Computed values

- Sb4O6I (C2/m): r2SCAN+rVV10 EFG V_zz (I) 47.0 ×10²¹ V/m², asymmetry parameter of the electric field gradient at I 0.14, I quadrupolar coupling constant C_Q (absolute value) 783 MHz, max. NQR freq. (I) 234 MHz
- AuVSe2 (P63/mmc): r2SCAN shifted to the HSE06 gap static refractive index n(0) 3.50, high-frequency dielectric constant 12.2, refractive index at 589 nm 2.95, long-wavelength refractive-index anisotropy 0.229, birefringence at a wavelength of 589 nm 1.158, optical absorption edge at 1 μm⁻¹ (direct transitions only) 1.55 eV
- rhombohedral Zn₂GaAl₄ intermetallic (No. 166): r2SCAN meta-GGA C11 133 GPa, C12 63.5 GPa, C13 64.5 GPa, C33 122 GPa, C44 21.3 GPa, C14 2.5 GPa
- tetragonal ScPd₆Au₂ intermetallic (No. 136): r2SCAN meta-GGA DOS(E_F) 0.46 per eV per atom